DFT results

formula & space group & system & functional & remark & result \\
\hline
Mn6Ge2B & P-62m & dilute Si solute & DFT (r2SCAN) & it replaces B; with a chemical potential of -0.89 eV for the replaced atom & ΔH_sol (elemental solute reference) -1.16 eV \\
B1 YN & - & Si(N) defect & hybrid DFT (HSE06) & - & trap level E_t − E_v (+/2+) 0.33 eV; trap depth E_c − E_t (+/2+) 0.77 eV; trap level E_t − E_v (0/+) 0.68 eV; trap depth E_c − E_t (0/+) 0.41 eV; trap level E_t − E_v (-/0) 1.02 eV; trap depth E_c − E_t (-/0) 0.07 eV \\